DFT results

crystal & system & theory & remark & result \\
\hline
C4* (star) → CCC* + C* on Rh(111) & star-C4: three bare carbon atoms around a fourth & harmonic transition-state theory on optB88-vdW//rev-vdW-DF2 & the same calculation in rev-vdW-DF2 missed its lab check on barriers & log10(k$_f$/s⁻¹) at 200 °C 7.0; log10(k$_f$/s⁻¹) at 300 °C 8.1; log10(k$_f$/s⁻¹) at 400 °C 8.9; base-10 logarithm of the per-site reverse rate constant in s⁻¹ at 300 °C and unit coverages 1.5 \\
Co(tmeda)Cl$_2$ + Al(CH$_3$)$_3$ → Co(tmeda)Cl + Al(CH$_3$)$_3$Cl with each species adsorbed on Al/Co-terminated CoAl(110) & tmeda: tetramethylethylenediamine & harmonic transition-state theory on optB88-vdW//rev-vdW-DF2 & the same calculation in rev-vdW-DF2 missed its lab check on barriers; the program warned about an electronic state; only an estimate, as no saddle converged; further bonds break past the saddle & log10 k$_{fwd}$ (s⁻¹ per site, unit coverages) at 200 °C -4.5; log10 k$_{fwd}$ (s⁻¹ per site, unit coverages) at 300 °C -1.6; log10 k$_{fwd}$ (s⁻¹ per site, unit coverages) at 400 °C 0.5; base-10 logarithm of the per-site reverse rate constant in s⁻¹ at 300 °C and unit coverages -6.6 \\